Simulation summary

compound & space group & case & lab value & theory & remark & result \\
\hline
LiCu3Si2O6 & C2/m & - & - & the study of doping limits (r2SCAN, against HSE06's band edges) & - & Fermi-level limit for hole doping, measured upward from the top of the valence band -0.91 eV; n-type pinning energy below the CBM 1.61 eV \\
Ca3CdO4 & P4/nmm & V_O & - & the study of a defect in HSE06 (on r2SCAN+rVV10's structures) & with the atoms held & EC − ED (HSE06) 0.32 eV; HSE06 energy separation between the deepest anion vacancy level and the nearer band edge 0.50 eV \\
rutile manganese dioxide & - & - & - & r2SCAN+U & - & magnetic moment per atom 0.00 μ_B/atom \\
LuCoC & P4_2/mmc & - & - & r²SCAN & - & rigidity modulus 73 GPa; Young's modulus 187 GPa \\
Zr5Pt2In4 (1 0 0) surface & Pnnm & - & - & r²SCAN & - & γ_surf 1.59 J m⁻² \\
ZnO (zinc oxide) & Cmcm & - & ZnO (zincite, P63mc): formation enthalpy = -348.3 kJ/mol (298 K) & r²SCAN & - & formation enthalpy -1.51 eV per atom \\
BiSiTe3 & R-3 & - & - & r2SCAN+rVV10 & - & V/N 33.6 Å³/atom \\
NaLiMgSiTe4 & Pc & - & - & HSE06 & - & calculated Eg 2.69 eV \\
ScSn & Cmcm & (010) surface & - & r²SCAN & on (010), next to Sc & dissociative adsorption barrier of gas-phase H2 (r2SCAN) 0.58 eV; activation barrier Ea for H2(ads) dissociation calculated with the r2SCAN functional 0.83 eV; transition-state energy ETS for dissociative adsorption of H2 (r²SCAN) 0.58 eV \\
ThGe (1 1 2) surface & I4_1md & - & - & r²SCAN & - & γ_surf 0.77 J m⁻² \\
W7ReSi4 & P4mm & - & - & r²SCAN & - & rigidity modulus 182 GPa; Young's modulus 450 GPa \\
Ir2B3 & P6_3/mmc & - & - & r²SCAN & - & formation enthalpy -0.15 eV per atom \\
SnVO3(PO4) & P-1 & - & - & r2SCAN+rVV10 & - & V/N 15.0 Å³/atom \\
Mn3P & I-4 & - & - & r²SCAN & - & compression modulus 76 GPa \\
Al2SbO5F & Pnma & - & - & r²SCAN & - & compression modulus 200 GPa \\
Ag4Zn4Sn3O12 & P3m1 & - & - & HSE06 & - & formation enthalpy -1.16 eV per atom \\